Computed values

At the DD-RSH-CAM level, KBaBO$_{3}$ (C2/m) shows a calculated band gap of 7.29 eV.

At the r2SCANh level, CeNI (P4/nmm) shows a calculated band gap of 1.96 eV.

At the HSE06 level, Al$_{4}$PAs$_{2}$Sb (P$\bar{4}$2m) (+1.2% uniaxial deformation along [110]) shows a calculated band gap of 1.22 eV.

According to HSE06, SrLa$_{2}$Hg$_{3}$ intermetallic (P4/mmm) ([100], [001] shear strain component = +4.5%) has a calculated band gap of 0.00 eV.

At the HSE06 level, the platinum silicide PtSi$_{2}$ (Cmce) (using the NiSi$_{2}$ cell parameters) shows a calculated band gap of 0.00 eV.

According to HSE06, Cd2Zn2S3Se (Pm) (on the lattice of Mg2Zn2S3Se) has a calculated band gap of 2.58 eV.

According to OFR2, Hf$_{5}$Zn intermetallic (P$\bar{6}$2m) has a calculated band gap of 0.00 eV.

At the r2SCAN0 level, Ba$_{4}$Pb$_{2}$BiAsSb$_{2}$ (Pm) shows a calculated band gap of 1.17 eV.

At the HSE12 level, AuLi intermetallic (Pmma) shows a calculated band gap of 0.00 eV.

According to PBEsol+D3, GaB$_{4}$As$_{3}$PSb (P1) (-2.4% uniaxial deformation along [100]) has a calculated band gap of 0.79 eV.

According to SCAN0, K$_{2}$S$_{2}$O$_{5}$ (P2$_{1}$/m) ((001) in-plane biaxial strain of -2.25%, no out-of-plane cell relaxation) has a calculated band gap of 5.92 eV.

At the HSE06 level, BaCuInSn$_{2}$ intermetallic (Imm2) shows a calculated band gap of 0.00 eV.